DFT results

compound & symmetry & method & remark & result \\
\hline
monoclinic Fe4(C2O4)(PO4)2·2H2O & P2_1/c & r2SCAN+U+rVV10 & - & largest spin moment within a sphere 3.41 μB; best other order less best altermagnet -1.4 meV per magnetic atom \\
monoclinic Sr6AsP2N & P2_1/c & r2SCAN+rVV10 & - & electron density of states mass 0.23 m_e; effective density of conduction states at 300 K 2.8e+18 per cm³; distance to the next conduction band 0.55 eV; hole mass 2.3 m_e; hole density of states mass 3.8 m_e; effective density of valence states at 300 K 1.9e+20 per cm³ \\
tetragonal TaPt & P4/mmm & DFT (r2SCAN) & - & unscreened plasma energy of free electrons 6.56 eV; least unscreened plasma energy over polarisations 6.24 eV; lowest plasmon 14.32 eV; plasmonic quality −ε1/ε2 at 633 nm 0.14; sunlight absorbed by an opaque piece 38 %; daylight through a 10 nm film 16 % \\
orthorhombic Rh5PdIn6 & Cmmm & DFT (r2SCAN) & - & interband ε2 (3 eV) 9.7; interband ε2 (5 eV) 10 \\
orthorhombic Zr2Rh & Cmcm & DFT (r2SCAN) & - & states at the Fermi level per eV per atom of its element (Zr 4d) 0.81; states at the Fermi level per eV per atom of its element (Rh 4d) 0.37 \\
monoclinic TlBiP2S6 & P2_1 & DFT (r2SCAN) & - & elastic constant (C44) 14.9 GPa; elastic constant (C55) 10.6 GPa; elastic constant (C66) 9.9 GPa; elastic constant (C15) 0.8 GPa; elastic constant (C25) 0.8 GPa; elastic constant (C35) 3.7 GPa \\
hexagonal La10In3Sn3 & P-62m & DFT (r2SCAN) & metallic, and in good metals electrons carry most of the heat & bulk over shear modulus 1.98; longitudinal sound speed 3.42 km/s; transverse sound speed 1.88 km/s; mean sound speed 2.10 km/s; Debye temperature 191 K; minimum lattice thermal conductivity 0.37 W/(m K) \\
trigonal AgCrSnCl6 & P312 & r2SCAN+U+rVV10 shifted to the HSE06 gap & - & refractive index at long wavelengths 2.14; electronic permittivity 4.58; refractive index at 589 nm 2.33; birefringence at long wavelengths 0.009; birefringence at 589 nm 0.051; onset of direct absorption at 1 per μm 2.35 eV \\
V4CrAl3 & Pmmm & DFT (r2SCAN) & - & formation energy -0.2 eV/atom \\
tetragonal Fr4TcO5 & I4 & hybrid DFT (HSE06) & - & sizes of the largest moments within atomic spheres (Tc) 0.46 μB \\
cubic YAgAu2 & Fm-3m & DFT (r2SCAN) & - & volume 20 Å³/atom \\
YZr4S8 & R-3m & DFT (r2SCAN) & - & nearest neighbours (Zr–S) 2.56 Å; nearest neighbours (Y–S) 2.71 Å \\